RPBE predicts that rhombohedral BiAlO$_3$ (ε$_{biax}$ = -3% in the (0001) plane, all other strains zero) has a directional harmonic mean hole mass ⟨1/m$_h$*⟩⁻¹ of 1.579 m_e.